Calculated properties

Calculations on Fe<sub>4</sub>InGa in P-3m1 (1 + 1 superlattice) with TASK yield a density of electronic states g(E) within roughly 0.4 eV on either side of the Fermi level of 0.321 states/eV per atom, a spin polarization around the Fermi energy of -9.68 % and a largest on-site spin moment of 2.676 Bohr magnetons.
Calculations on YLuLa<sub>6</sub>O<sub>2</sub> in P4/mmm (1 + 1 superlattice) with SevenNet-l3i5 (machine-learned potential) yield a polycrystalline shear modulus in the Voigt-Reuss-Hill approximation of 16.15 GPa, a polycrystalline Young's modulus (Hill) of 44.06 GPa, a ν<sub>H</sub> of 0.364, a polycrystalline P-wave velocity of 3.345 km s⁻¹, a transverse acoustic velocity v<sub>T</sub> in polycrystalline form of 1.547 km s⁻¹ and a Debye temperature from elastic constants of 171.3 K.
Calculations on HfZrB4 in P6/mmm (1 + 1 superlattice) with LDA yield a heat of formation of -1.15 eV/atom.
Calculations on YAgO<sub>2</sub> in P6<sub>3</sub>/mmc with r²SCAN yield an atomic volume of 16.5 Å³/atom.
With PBEsol, we obtain for ZrTiSiGe in Pmm2 (2 + 2 superlattice) a density of electronic states g(E) within roughly 0.4 eV on either side of the Fermi level of 0.570 states/eV per atom.
With PBEsol, we obtain for Nb<sub>2</sub>V<sub>2</sub>Pt in P2/c (2 + 2 superlattice) an atomic volume of 15.2 Å³/atom.
Calculations on Mg<sub>2</sub>RuIrZn<sub>2</sub> in Amm2 (1 + 1 superlattice) with PET-OMat-S (machine-learned potential) yield a Debye temperature from elastic constants of 314.5 K.
With G0W0+BSE, we obtain for Al<sub>2</sub>SeSBrCl in Pm (2 + 2 superlattice) a R(589 nm) of 11.38 % and a n at 589 nm of 2.018.